At the PBEsol ΔSCF on r2SCAN+rVV10 geometries level, an N atom (in C6H18N3Si; bonded to 2 C and Si; one of 3 alike) of the adsorbed product of the step N-H* + SiH(NMe2)3 → N-Si(NMe2)3* + H2 on (0001) face of beta-Si$_3$N$_4$ bearing 6.0 NH$_2$ and 6.0 NH species per square nanometre (coverage 0.67 per nm²) (remark: its lab check passed, but had no case like this; the product may have lower forms) shows a N 1s binding energy (referenced to the vacuum level of the adsorbate-free surface, calibrated to one measured line) of 402.67 eV and a N 1s CLS relative to the substrate component of 2.12 eV.
According to HSE06 ΔSCF on r2SCAN+rVV10 geometries, an N atom (in C6H18N3Zr; bonded to 2 C and Zr) of the adsorbed product of the step Zr(NMe2)4 → Zr(NMe2)3* + NMe2* on bare monoclinic HfO2(-111) (coverage 0.76 per nm²) (remark: its lab check passed, but had no case like this; the product may have lower forms) has a N 1s binding energy (referenced to the vacuum level of the adsorbate-free surface, calibrated to one measured line) of 403.07 eV.